| crystal | space group | method | result |
|---|---|---|---|
| rhombohedral CaMnB2O6 | R-3, #148 | r2SCAN+U | highest phonon frequency 1355 cm-1; highest longitudinal phonon frequency at gamma 1340 cm-1; mean phonon frequency 545 cm-1; Debye temperature of the mean phonon frequency 1045 K; widest phonon gap 237 cm-1; zero point energy 101.3 meV/atom |
| tetragonal CoLiAs | P4/nmm, #129 | r2SCAN | highest phonon frequency 361 cm-1; mean phonon frequency 226 cm-1; Debye temperature of the mean phonon frequency 434 K; widest phonon gap 0 cm-1; zero point energy 42.1 meV/atom; isochoric specific heat at 298 K 0.477 J/(g K) |